Simulation summary

* HfGe2–GaSb(100) interface: r2SCAN with HSE06 band edges (remark: this method failed a lab check: a barrier's change between two contacts on one III–V crystal; this method failed a lab check: a barrier's change between two nitrides or other such compounds on Si or Ge) ΦBn 0.408 eV, ΦBp 0.129 eV
* tetragonal TaAs(001) deposited on cubic BP(110): r2SCAN+rVV10 with HSE06 band edges (remark: this method failed a lab check: a barrier's change between two metals on one substrate) ΦBn 1.21 eV, ΦBp 0.736 eV
* Fm-3m Ag(111) on P2/c LuTaO4(010): r2SCAN+rVV10 with HSE06 band edges (remark: this method failed a lab check: a barrier's change between two metals on one substrate) ΦBn 1.02 eV, ΦBp 4.69 eV
* Fm-3m Al(110) on P-4m2 AlInAs2(112) [zincblende (110)]: r2SCAN+rVV10 with HSE06 band edges (remark: this method failed a lab check: a barrier's change between two metals on one substrate) ΦBn 0.576 eV, ΦBp 0.822 eV
* cubic CoSi(100) deposited on orthorhombic BaTiO3(100): r2SCAN+rVV10 with HSE06 band edges (remark: this method failed a lab check: a barrier's change between two metals on one substrate) ΦBn 0.288 eV, ΦBp 3.23 eV
* Fm-3m Ag(111) on P-43m Cu3TaS4(110): r2SCAN+rVV10 with HSE06 band edges (remark: this method failed a lab check: a barrier's change between two metals on one substrate) ΦBn 1.43 eV, ΦBp 1.42 eV
* tetragonal In(001) deposited on cubic YPtSb(100): r2SCAN+rVV10 with HSE06 band edges (remark: this method failed a lab check: a barrier's change between two metals on one substrate) ΦBn 0.639 eV, ΦBp 0.00381 eV
* hexagonal La(0001) deposited on hexagonal WSe2(0001): r2SCAN+rVV10 with HSE06 band edges (remark: this method failed a lab check: a barrier's change between two metals on one substrate) ΦBn 0.443 eV, ΦBp 0.972 eV
* tetragonal TiAl3(101) deposited on hexagonal BaTiSi3O9(11-20): r2SCAN+rVV10 with HSE06 band edges (remark: this method failed a lab check: a barrier's change between two metals on one substrate) ΦBn 0.454 eV, ΦBp 4.61 eV
* Fd-3m HfMo2(100) on P42/nmc HfO2(100): r2SCAN+rVV10 with HSE06 band edges (remark: this method failed a lab check: a barrier's change between two metals on one substrate) ΦBn 2.08 eV, ΦBp 4.23 eV
* cubic Ag(100) deposited on orthorhombic Sr3P4(100), lattice match 3: r2SCAN+rVV10 with HSE06 band edges (remark: this method failed a lab check: a barrier's change between two metals on one substrate) ΦBn 0.253 eV, ΦBp 1.25 eV
* P-62m Pd2Si(10-10) on 4H SiC(10-10): r2SCAN+rVV10 with HSE06 band edges (remark: this method failed a lab check: a barrier's change between two metals on one substrate) ΦBn 1.75 eV, ΦBp 1.39 eV
* Cd–CdSe(000-1) interface: r2SCAN with HSE06 band edges (remark: this method failed a lab check: a barrier's change between two contacts on one III–V crystal; this method failed a lab check: a barrier's change between two nitrides or other such compounds on Si or Ge) ΦBn 0.312 eV, ΦBp 1.10 eV
* MoSi2–ZnSe(001) interface: r2SCAN with HSE06 band edges (remark: this method failed a lab check: a barrier's change between two contacts on one III–V crystal; this method failed a lab check: a barrier's change between two nitrides or other such compounds on Si or Ge) ΦBn 1.30 eV, ΦBp 0.994 eV
* HfSi–AlSb(001) interface: r2SCAN with HSE06 band edges (remark: this method failed a lab check: a barrier's change between two contacts on one III–V crystal; this method failed a lab check: a barrier's change between two nitrides or other such compounds on Si or Ge) ΦBn 1.06 eV, ΦBp 0.508 eV
* cubic TiN(100) deposited on cubic LuNiSb(100), lattice match 4: r2SCAN+rVV10 with HSE06 band edges (remark: this method failed a lab check: a barrier's change between two metals on one substrate) ΦBn 0.275 eV, ΦBp 0.0694 eV
* tetragonal TiAl3(112) deposited on orthorhombic LaCrO3(001): r2SCAN+rVV10 with HSE06 band edges (remark: this method failed a lab check: a barrier's change between two metals on one substrate) ΦBn 1.60 eV, ΦBp 2.81 eV
* monolayer SnSe2 on Td-MoTe2: r2SCAN+rVV10 with HSE06 band edges (remark: this method failed a lab check: a barrier's change between two contacts, against spectra) ΦBn 0.193 eV, ΦBp 1.24 eV
* tetragonal TiAl(001) deposited on cubic CaF2(111): r2SCAN+rVV10 with HSE06 band edges (remark: this method failed a lab check: a barrier's change between two metals on one substrate) ΦBn 2.01 eV, ΦBp 7.49 eV
* P4/mbm Hf3Si2(110) on Pm-3m KZnF3(110): r2SCAN+rVV10 with HSE06 band edges (remark: this method failed a lab check: a barrier's change between two metals on one substrate) ΦBn 1.18 eV, ΦBp 5.20 eV
* CoAl–Cd2SeTe(110) interface: r2SCAN with HSE06 band edges (remark: this method failed a lab check: a barrier's change between two contacts on one III–V crystal; this method failed a lab check: a barrier's change between two nitrides or other such compounds on Si or Ge) ΦBn -0.0854 eV, ΦBp 1.18 eV
* cubic PrCd(110) deposited on orthorhombic Ag2SiO3(001): r2SCAN+rVV10 with HSE06 band edges (remark: this method failed a lab check: a barrier's change between two metals on one substrate; 4f levels left out) ΦBn 0.202 eV, ΦBp 1.82 eV
* RuAl(110) on a polar orthorhombic hafnia-structured HfO2(110) substrate: r2SCAN+rVV10 with HSE06 band edges ΦBn 2.92 eV
* hexagonal Lu(10-10) deposited on cubic SrTiO3(100): r2SCAN+rVV10 with HSE06 band edges (remark: this method failed a lab check: a barrier's change between two metals on one substrate) ΦBn 0.0267 eV, ΦBp 3.31 eV